Computed values

* Ga2Pd5Sr (Immm, no. 71), +2.4% (100) biaxial strain: HSE computed energy gap 0.00 eV
* C4H5N3O5 (P-1, no. 2), +1.5% (001) biaxial strain: vdW-DF2 computed energy gap 2.60 eV